Calculated properties

- Sc2FeC2 (C2/m), Ni substituting for Fe, 1 in 6: r2SCAN density of electronic states g(E) within roughly 0.4 eV on either side of the Fermi level 0.474 states/eV per atom, spin polarization near E$_F$ -14.58 %, total spin magnetic moment of the cell 7.889 μB, largest atomic spin magnetic moment 1.867 μB
- Pt$_3$Au$_{12}$Ag (P4/mmm, #123), zinc incorporated on the gold sublattice (site 4 of 5), substituted fraction x = 1/24: r2SCAN+D3(BJ)-ATM density of electronic states g(E) within roughly 0.4 eV on either side of the Fermi level 0.303 states/eV per atom
- monoclinic BaGaP2O8 (C2/m): r2SCAN density of electronic states g(E) within roughly 0.4 eV on either side of the Fermi level 0.680 states/eV per atom
- Mo$_6$IrCu (Pm$\bar{3}$, #200): GAM density of electronic states g(E) within roughly 0.4 eV on either side of the Fermi level 1.046 states/eV per atom
- TaSn3S7Se (P3m1), Nb substituting for Ta, 1 in 4: rev-vdW-DF2 density of electronic states g(E) within roughly 0.4 eV on either side of the Fermi level 0.204 states/eV per atom
- Pd$_2$Cu$_{13}$ (P$\bar{1}$, #2), platinum incorporated on the palladium sublattice, substituted fraction x = 1/4: r2SCAN+SOC density of electronic states g(E) within roughly 0.4 eV on either side of the Fermi level 0.306 states/eV per atom
- Si2C (P2/m), neutral C vacancy (next to 1 C), 24-atom cell: GFN1-xTB (tight binding) (remark: doubtful: it relaxed to a cell whose proportions differ from the given one's by over 8%) density of electronic states g(E) within roughly 0.4 eV on either side of the Fermi level 0.271 states/eV per atom
- Pt$_3$Cu$_4$ (R3, #146), neutral boron interstitial, 28-atom host supercell: HSEsol density of electronic states g(E) within roughly 0.4 eV on either side of the Fermi level 0.312 states/eV per atom
- Sc$_4$InGeC$_2$ (P$\bar{6}$m2, #187): MS-B86bl density of electronic states g(E) within roughly 0.4 eV on either side of the Fermi level 0.374 states/eV per atom
- YCu$_6$O$_8$ (Fm$\bar{3}$m, #225): LDA density of electronic states g(E) within roughly 0.4 eV on either side of the Fermi level 0.466 states/eV per atom
- LaCo$_2$Zn$_5$ (Immm, #71), neutral zinc self-interstitial, 32-atom host supercell: r2SCAN density of electronic states g(E) within roughly 0.4 eV on either side of the Fermi level 0.624 states/eV per atom
- LaAu$_4$ZnAl$_2$ (R$\bar{3}$m, #166), tin incorporated on the zinc sublattice, substituted fraction x = 1/4: MS1 density of electronic states g(E) within roughly 0.4 eV on either side of the Fermi level 0.388 states/eV per atom
- HfZrMoS$_6$ (P312, #149): SCAN+rVV10 density of electronic states g(E) within roughly 0.4 eV on either side of the Fermi level 0.635 states/eV per atom
- W$_{13}$Cr$_3$ (Amm2, #38), hafnium incorporated on the tungsten sublattice (site 2 of 7), substituted fraction x = 1/26: HSEsol density of electronic states g(E) within roughly 0.4 eV on either side of the Fermi level 0.335 states/eV per atom
- Ti$_3$Nb$_{13}$ (Amm2, #38), scandium incorporated on the niobium sublattice (site 3 of 7), substituted fraction x = 1/26: HISS (remark: doubtful: the cells may differ in a second way, such as a distortion that only some of them made, so their differences needn't come from the stated change) density of electronic states g(E) within roughly 0.4 eV on either side of the Fermi level 0.949 states/eV per atom
- ZrTiMoIr (F$\bar{4}$3m, #216), neutral titanium-on-iridium antisite defect, 32-atom host supercell: r2SCAN+SOC density of electronic states g(E) within roughly 0.4 eV on either side of the Fermi level 0.648 states/eV per atom
- TlCdSb (Pnma, #62): vdW-DF-C09 density of electronic states g(E) within roughly 0.4 eV on either side of the Fermi level 0.161 states/eV per atom
- Mo$_2$RhCo (P4/mmm, #123), tungsten incorporated on the molybdenum sublattice, substituted fraction x = 1/16: HISS density of electronic states g(E) within roughly 0.4 eV on either side of the Fermi level 0.390 states/eV per atom
- Y$_{12}$Ni$_6$Sn (Im$\bar{3}$, #204), palladium incorporated on the nickel sublattice, substituted fraction x = 1/12: PBEsol density of electronic states g(E) within roughly 0.4 eV on either side of the Fermi level 0.835 states/eV per atom
- MgIn$_7$ (Fm$\bar{3}$m, #225), neutral magnesium self-interstitial, 32-atom host supercell: optPBE-vdW (remark: doubtful) density of electronic states g(E) within roughly 0.4 eV on either side of the Fermi level 0.481 states/eV per atom
- ZrNi$_4$Ag (F$\bar{4}$3m, #216): r2SCAN+rVV10+SOC density of electronic states g(E) within roughly 0.4 eV on either side of the Fermi level 0.690 states/eV per atom
- Ca$_2$CoNi$_3$P$_4$ (P$\bar{4}$m2, #115), neutral vacant calcium site, 40-atom host supercell: r2SCAN density of electronic states g(E) within roughly 0.4 eV on either side of the Fermi level 0.464 states/eV per atom, spin polarization near E$_F$ -2.13 %, largest atomic spin magnetic moment 1.407 μB
- Ca$_2$HfPt$_4$Ga$_3$ (P$\bar{4}$m2, #115): mBEEF density of electronic states g(E) within roughly 0.4 eV on either side of the Fermi level 0.496 states/eV per atom
- ZrCu$_7$Al$_5$ (Cm, #8): r2SCAN density of electronic states g(E) within roughly 0.4 eV on either side of the Fermi level 0.276 states/eV per atom